Within DFT-HSE06, an Os_Ti center in tetragonal SrTiO3 (space group I4/mcm, #140) (charge -1, spin 1/2, about C4h symmetry, nucleus: Os with 6 O at 1.99 to 2.02 Å, part of the defect and with the most spin) (remark: transition-metal guests' couplings missed their lab check; much of the isotropic part may be the PAW potential's error; the PAW potential made test molecules' isotropic parts too large; some of the distortion may be the host's own; the orbital term is left out, and may be large; the isotropic part lacks core polarization; in a test radical the isotropic part was over 25% off the all-electron value) is found to have an A_iso(¹⁸⁹Os) of -368 MHz. Within PBEsol on HSE06 geometries, an Os_Zr center in monoclinic ZrO2 (space group P2_1/c, #14) (charge -1, spin 1/2, about C1 symmetry, nucleus: Os with 6 O at 2.01 to 2.21 Å, part of the defect and with the most spin) (remark: transition-metal guests' couplings missed their lab check; much of the isotropic part may be the PAW potential's error; the PAW potential made test molecules' isotropic parts too large; the orbital term is left out, and may be large; the isotropic part lacks core polarization) is found to have an A_iso(¹⁸⁹Os) of -109 MHz. An Os_Ti center in rutile (TiO2) (charge +1, spin 3/2, about D2h symmetry, nucleus: Os with 6 O at 1.94 to 1.96 Å, part of the defect and with the most spin) was studied in PBEsol on HSE06 geometries (remark: transition-metal guests' couplings missed their lab check; much of the isotropic part may be the PAW potential's error; the PAW potential made test molecules' isotropic parts too large; the orbital term is left out, and may be large; the isotropic part lacks core polarization), where its A_iso(¹⁸⁹Os) equals -186 MHz.